Calculated properties

Au2SiSe3 in Cc by DFT-PBEsol -> mass density 7.934 g/cm3, average nearest-neighbor distance 2.365 angstrom, cell length a 6.743 angstrom, cell length b 12.61 angstrom, c 6.505 angstrom, conventional unit cell angle β 93.84 degrees
Sr3Sb2O8 in R-3m by DFT-HSE06 -> mass density 5.074 g/cm3, average nearest-neighbor distance 2.003 angstrom, cell length a 5.976 angstrom, c 20.14 angstrom, average of the 4 shortest interatomic distances from the Sb site 1.873 angstrom
Ca4Au4AlCd in Pmmm by DFT-r2SCAN -> mass density 7.551 g/cm3, average nearest-neighbor distance 2.893 angstrom, cell length a 4.318 angstrom, cell length b 6.261 angstrom, c 8.848 angstrom, average first-shell bond length around the Au site 2.985 angstrom
HfPt₆Y in P4/mmm, no. 123 by DFT-r2SCAN -> mass density 17.96 g/cm3, average nearest-neighbor distance 2.822 angstrom, cell length a 4.053 angstrom, c 8.090 angstrom, average of the 12 shortest interatomic distances from the Hf site 2.827 angstrom
Mo₂Se₂Te₄Zr in P3m1, no. 156 by r2SCAN+rVV10 -> mass density 6.672 g/cm3, average nearest-neighbor distance 2.714 angstrom, cell length a 3.596 angstrom, c 21.15 angstrom, average of the 6 shortest interatomic distances from the Zr site 2.685 angstrom
HfO₃Pb in P6₃/mmc, no. 194 by DFT-r2SCAN -> mass density 9.916 g/cm3, average nearest-neighbor distance 2.153 angstrom, cell length a 5.883 angstrom, c 14.54 angstrom, average first-shell bond length around the Pb site 2.866 angstrom
CoN₂Sn₂ in I4/mmm, no. 139 by DFT-PBEsol -> mass density 7.778 g/cm3, average nearest-neighbor distance 1.995 angstrom, cell length a 3.498 angstrom, c 11.32 angstrom, average of the 5 shortest interatomic distances from the Sn site 2.436 angstrom
MoRu₈ in I4/mmm, no. 139 by DFT-PBEsol -> mass density 12.28 g/cm3, average nearest-neighbor distance 2.661 angstrom, cell length a 8.042 angstrom, c 3.784 angstrom, average of the 12 shortest interatomic distances from the Ru site 2.677 angstrom
PSiF7 in P-1 by r2SCAN+rVV10 -> mass density 2.598 g/cm3, average nearest-neighbor distance 1.605 angstrom, cell length a 4.755 angstrom, cell length b 7.262 angstrom, c 7.461 angstrom, average of the 3 shortest interatomic distances from the Si site 1.787 angstrom
In₂Mg₂O₅ in P3̄m1, no. 164 by r2SCAN+rVV10 -> mass density 5.655 g/cm3, average nearest-neighbor distance 2.113 angstrom, cell length a 3.199 angstrom, c 11.87 angstrom, average of the 6 shortest interatomic distances from the Mg site 2.178 angstrom
SSeZn₂ in Cm, no. 8 by DFT-r2SCAN -> mass density 4.753 g/cm3, average nearest-neighbor distance 2.372 angstrom
BaCu in Pnma, no. 62 by DFT-PBEsol -> mass density 5.469 g/cm3, average nearest-neighbor distance 2.870 angstrom, cell length a 8.467 angstrom, cell length b 4.478 angstrom, c 6.434 angstrom, average of the 9 shortest interatomic distances from the Cu site 3.192 angstrom
Al₂MnO₆Ti in R3, no. 146 by DFT-HSE06 (remark: not the ground state) -> mass density 4.428 g/cm3, average nearest-neighbor distance 1.898 angstrom, cell length a 4.969 angstrom, c 13.30 angstrom, average of the 6 shortest interatomic distances from the Ti site 1.966 angstrom
Ag₂Cl₃Li in Cmmm, no. 65 by DFT-r2SCAN -> mass density 4.478 g/cm3, average nearest-neighbor distance 2.660 angstrom, cell length a 5.457 angstrom, cell length b 16.40 angstrom, c 5.453 angstrom
Ag₄NiPt₅ in P4/mmm, no. 123 by DFT-PBEsol -> mass density 16.09 g/cm3, average nearest-neighbor distance 2.693 angstrom, cell length a 2.744 angstrom, c 20.08 angstrom, average of the 12 shortest interatomic distances from the Ag site 2.815 angstrom
Fe₂MnTi in P4/mmm, no. 123 by DFT-PBEsol -> mass density 7.727 g/cm3, average nearest-neighbor distance 2.465 angstrom, cell length a 3.996 angstrom, c 2.886 angstrom, average of the 14 shortest interatomic distances from the Fe site 2.628 angstrom